Simulation summary

crystal  space group  functional  CBM depth below vacuum (semi-local functional) [eV]  semilocal ionisation potential IP = E_vac − E_V [eV]
(010) monoclinic In2AlAsSe3 surface  Cm, #8  r2SCAN+rVV10  4.48  5.52
(001) tetragonal LiReO2F4 surface  P-42_1m, #113  r2SCAN+rVV10  5.51  9.43
(001) triclinic Pb(AsF6)F3 surface  P-1, #2  r2SCAN+rVV10  9.11  10.90
(130) orthorhombic Ga2Te2Se surface  Imm2, #44  r2SCAN+rVV10  4.64  5.90